First-principles data

Compound, Case, Method, Remark, "Energy of the reversed state relative to the start, with the dopants left in place [meV per formula unit]", Spontaneous polarization (half the charge switched along c) [μC/cm²]
"Gd- and Ta-codoped o-HfO2 (Pca2₁), Gd at 3.12% and Ta at 3.12% of the cation sublattice", "mechanically free, single SQS configuration Hf30GdTaO64, uniform polarization flip, spacer layers turn polar and polar layers turn into spacers", DFT (PBEsol), not checked against measurements, 0.2, 54.0
"cerium-doped HfO2 in the polar Pca2_1 phase, Ce on 9.38% of cation sites", "mechanically free, single SQS configuration Hf29Ce3O64, uniform polarization flip, spacer layers turn polar and polar layers turn into spacers", DFT-LDA, not checked against measurements, -0.1, 52.1
Hf0.5Zr0.5O2 (polar orthorhombic Pca2₁) doped with Gd on 6.25% of the cation sublattice and charge-balanced by vacancies on 1.56% of O sites, "(001) layer under equibiaxial strain of +3%, one Hf15Zr15Gd2O63 special quasi-random cell, domain-wall-free polarization reversal through the tetragonal phase", DFT-LDA, "not checked against measurements; the tetragonal structure is no minimum here, so the path may pass by others", 16.4, 42.1
polar orthorhombic Hf0.5Zr0.5O2 with both Ge substitution (6.25% of cation sites) and uncompensated O-site vacancies (1.56% of O sites), "mechanically free, single SQS configuration Hf15Zr15Ge2O63, uniform polarization flip, spacer layers turn polar and polar layers turn into spacers", DFT (PBEsol), not checked against measurements, 18.6, 45.9
"germanium-doped Hf0.5Zr0.5O2 in the polar Pca2_1 phase, Ge on 6.25% of cation sites", "ε = +1% (biaxial), (111) film, Hf15Zr15Ge2O64 SQS supercell, uniform P reversal, spacer and polar layers trading places", DFT-LDA, not checked against measurements, 0.3, 46.2
"carbon-doped HfO2 in the polar Pca2_1 phase, C on 6.25% of cation sites", "zero stress, one Hf30C2O64 SQS supercell, coherent switching, oxygen moving across the cation planes, Pbcm pathway", DFT (PBEsol), not checked against measurements, 0.0, 71.9
"cerium-doped Hf0.5Zr0.5O2 in the polar Pca2_1 phase, Ce on 3.12% of cation sites", "mechanically free, single SQS configuration Zr16Hf15CeO64, uniform polarization flip, spacer layers turn polar and polar layers turn into spacers", DFT-LDA, not checked against measurements, -0.5, 55.2
polar orthorhombic (Pca21) HfO2 with Y on 12.5% of the cation sites and Ta on 12.5% of the cation sites, "stress-free, one quasi-random Hf24Y4Ta4O64 cell, uniform polarization reversal with the polar and spacer layers swapping roles", DFT (PBEsol), not checked against measurements, -6.1, 53.1